DFT results

We ran r2SCAN+rVV10 on the (10-1) surface of CrTi2S6 (C2/m) (ending in S over S, Ti and S) and found that its vacuum work function is 6.78 eV.
When the (111) facet of cubic Laves phase HfNi2 (terminated by half a layer of Hf over Ni) is calculated with DFT-r2SCAN, the vacuum work function is 4.38 eV.
We ran DFT-r2SCAN on the (10-2) facet of CuV3O8 (copper vanadium oxide) (P-1) (terminated by O over O) and found that its vacuum work function is 6.43 eV.
When the (100) facet of intermetallic ScCu2Al (Fm-3m) (terminated by ScAl over 2 Cu) is calculated with DFT-r2SCAN, the vacuum work function is 3.71 eV.
When the (10-11) facet of intermetallic Ca2MnIr3 (R-3m) (terminated by Ir over Ca) is calculated with DFT-r2SCAN, the vacuum work function is 3.09 eV.
We ran DFT-r2SCAN on the (001) facet of intermetallic Ca8Al3 (P-1) (terminated by 3 Ca over Al) and found that its vacuum work function is 2.68 eV.
When the (100) facet of Gd8Sn3O8 (gadolinium tin oxide) (C2/m) (terminated by half a layer of Sn over O) is calculated with DFT-r2SCAN, the vacuum work function is 3.28 eV.
When the (001) facet of intermetallic TaW (Cmmm) (terminated by W over Ta) is calculated with DFT-r2SCAN, the vacuum work function is 4.86 eV.